Computed values

Within HSE06 hybrid DFT, Ba2TeClF2 (space group Cmmm) is found to have a calculated energy gap of 2.39 eV.

Within RPBE against the same mixture, Ti4O5 (space group I4/m) (compare: mixture) is found to have an E_RPBE(compound) − E_RPBE(competing-phase mixture) of 51 meV per atom.